Within ωB97M-V//ωB97X-D3(BJ), the gas-phase dissociative electron attachment e⁻ + MoH4 → MoH3⁻ + H (remark: not checked against measurements) is found to have a 0 K thermochemical limit for the reaction of 1.30 eV.